Computed values

[PBEsol+D3(BJ)] AlGa2AsNP [C222_1] (remark: doubtful: it includes the strain energy of another functional's geometry): ΔH_mix relative to Ga2AlAs2P (I-4m2) and Ga2AlN2P (I-4m2) = 29.15 meV/atom